First-principles data

Fm-3m Cu(111) on Pna21 BeSiN2(100); r2SCAN+rVV10 (remark: this method failed a lab check: work of separation); separation work 2.14 J/m2
Zr₅Si₃–Si(001) interface, with Pt segregated at the interface; r2SCAN with HSE06 band edges (remark: this method failed a lab check: a barrier's change on adding atoms); n-type Schottky barrier 0.368 eV; p-type Schottky barrier 0.751 eV
P-3m1 Ge2Sb2Te5(0001) on R3m MoS2(0001); r2SCAN+rVV10; separation work 0.285 J/m2; shortest distance across the interface 3.57 angstrom; interfacial dipole -0.189 eV
IrGe(001) (Pnma)/HfO₂(001) (P4₂/nmc); r2SCAN+rVV10; shortest distance across the interface 1.88 angstrom; interfacial dipole 0.0611 eV
Au(111) (Fm3̄m) on SrWO₄(112) (I4₁/a); r2SCAN+rVV10 with HSE06 band edges (remark: this method failed a lab check: a barrier's change between two metals on one substrate); n-type Schottky barrier 2.51 eV; p-type Schottky barrier 3.44 eV
interface of Al₀.₆₂₅Ga₀.₃₇₅As₀.₃₁₂₅Sb₀.₆₈₇₅ with In₀.₆₂₅Al₀.₂₅Ga₀.₁₂₅As grown on InP(001); HSE06+SOC; CBO (In₀.₆₂₅Al₀.₂₅Ga₀.₁₂₅As relative to Al₀.₆₂₅Ga₀.₃₇₅As₀.₃₁₂₅Sb₀.₆₈₇₅) -0.805 eV; VBO (Al₀.₆₂₅Ga₀.₃₇₅As₀.₃₁₂₅Sb₀.₆₈₇₅ relative to In₀.₆₂₅Al₀.₂₅Ga₀.₁₂₅As) 0.450 eV; calculated band gap of Al₀.₆₂₅Ga₀.₃₇₅As₀.₃₁₂₅Sb₀.₆₈₇₅ 1.28 eV; calculated band gap of In₀.₆₂₅Al₀.₂₅Ga₀.₁₂₅As 0.924 eV
Nb₃Te(110) (Pm3̄n) on SrAl₄O₇(001) (C2/c); r2SCAN+rVV10 with HSE06 band edges (remark: this method failed a lab check: a barrier's change between two metals on one substrate); n-type Schottky barrier 1.34 eV; p-type Schottky barrier 4.25 eV
monoclinic Ca₃Al₂As₄ in C2/c; r2SCAN+rVV10; calculated Eg (direct) 1.38 eV
ScSi–CdS(101̄0) interface; r2SCAN; interfacial energy -2.01 J/m2
CdAs₂(100) (I4₁22)/C(111) (Fd3̄m); r2SCAN+rVV10; shortest distance across the interface 2.06 angstrom
GeO₂(110) (P4₂/mnm) grown on BP(110) (F4̄3m); r2SCAN+rVV10 with HSE06 band edges; VBO (GeO₂ relative to BP) -2.05 eV; CBO (GeO₂ relative to BP) -0.255 eV
Lu(101̄0) (P6₃/mmc)/ZnSnAs₂(101) (I4̄2d); r2SCAN+rVV10 (remark: this method failed a lab check: work of separation); separation work 2.99 J/m2